DFT results

We ran PET-OMat-S (machine-learned potential) on Pd$_{3}$AgNb$_{6}$ (Amm2) and found that its lowest optical phonon at the zone centre (negative if imaginary) is 55.83 cm⁻¹.
When BiLi$_{9}$Sb$_{2}$ (Immm) (under biaxial strain of -1.5% in the (001) plane) is calculated with PBEsol, the lowest optical phonon at the zone centre (negative if imaginary) is 47.44 cm⁻¹.